Simulation summary

ZnSe (space group Fm-3m) by rev-vdW-DF2 → density of states within about 0.2 eV of the Fermi level 0.376 states/eV per atom, mean Fermi velocity 4.679 10⁵ m/s, energy relative to the R-3m structure 112.6 meV/atom
B2 CuTi (space group Pm-3m, No. 221) by DFT (LDA) → density of states within about 0.2 eV of the Fermi level 1.399 states/eV per atom, mean Fermi velocity 2.361 10⁵ m/s, spin polarisation near the Fermi level 2.46 %, largest spin moment on one atom 0.441 μB